First-principles data

rVV10 predicts that sodium at the lead position in beta-PbO (No. 57) (1 in 16) has a substitution energy E_sub of 0.7 eV. HISS predicts that gold at the aluminum position in TiCu₂Al (No. 225) (1 in 8) has a mean density of states in a window of roughly ±0.4 eV centred on E_F of 0.261 states/eV per atom. DFT (PBEsol) predicts that indium at the copper position (site 1 of 2) in SrCu₃O₄ (No. 65) (1 in 12) (remark: doubtful) has a net μ_spin per cell of 1.615 μB. PET-OMat-S (machine-learned potential) gives Mn₈Fe₃NiAs₄ (No. 215) a transverse wave speed c_T in a polycrystalline solid of 2.526 km s⁻¹ and a Debye characteristic temperature from elastic data of 370.7 K. r2SCAN+D3(BJ) gives a nanosheet of HfSTe (No. 11) (1 layer) a mean nearest-neighbour distance of 2.645 Å, a thickness between the outermost atoms of 3.637 Å, a lattice constant a of 3.815 Å and a b-axis lattice constant of 6.551 Å. DFT (PBEsol) gives a neutral Ga vacancy (next to 1 Ga and 3 N) in Ga3AlNP3 (R3m) (32-atom cell, from the pure elements) a formation energy E_f of 1.6 eV. DFT (r2SCAN) gives the Rh₅Ni₄ (101) surface (No. 139) (6.6 Å film) a surface energy σ of 2.4 J m⁻². r2SCAN+rVV10 predicts that a neutral missing nitrogen atom (next to 4 Ti and 2 Zr) in CrTi₂ZrN₄ (No. 123) (32-atom cell) (remark: doubtful) has a net μ_spin per cell of 11.89 μB.